Calculated properties

Crystal & Space group & System & Functional & Remark & Total magnetic moment per atom [μB per atom] & measured \\
\hline
Fe$_{5}$Pt$_{3}$Ni$_{4}$ & No. 6 & ε$_{biax}$ = +1.2% in the (001) plane & PBEsol & - & 1.44 & - \\
VSnTe$_{4}$ & No. 156 & FM spin arrangement & LDA (VWN) & - & 0.24 & - \\
LuCoNiO$_{4}$ & No. 160 & - & AM05 & - & 0.53 & - \\
Eu$_{3}$Ni$_{6}$Al$_{2}$ & No. 229 & - & PBE+U & - & 1.96 & - \\
Hf2TiCrN4 & P2/m & - & PBEsol & - & 0.00 & - \\
MoFeB$_{2}$ & No. 26 & with the lattice vectors of CrFeB$_{2}$ & WC & - & 0.28 & - \\
MnCoPt$_{6}$ & No. 25 & - & PBEsol & - & 0.88 & - \\
EuCuC4 & I4/mmm & - & PBE+U & - & 1.15 & - \\
Ti$_{2}$AlGaO$_{6}$ & No. 146 & - & vdW-DF-cx & - & 0.20 & - \\
manganosite (manganese monoxide) & - & - & PBEsol & not the ground state & 2.25 & - \\
RbKRhF6 & F-43m & +1.5% uniaxial strain along [001] & PBE & - & 0.11 & - \\
BFN & No. 123 & under biaxial strain of +1.5% in the (001) plane, other dimensions fixed & PBE & - & 0.43 & - \\
cobalt metal & No. 225 & - & PBEsol & - & 1.66 & saturation moment per atom = 1.7 μB (close-packed cubic) \\
vanadyl molybdate & No. 85 & ε$_{biax}$ = -1.2% in the (001) plane & rev-vdW-DF2 & - & 0.11 & - \\
ScRuFe$_{2}$O$_{6}$ & No. 146 & - & rSCAN & - & 0.10 & - \\
barium monoferrite (BaFe$_{2}$S$_{4}$) & No. 87 & +2% [100] uniaxial strain, lateral dimensions fixed & PBE & - & 0.00 & - \\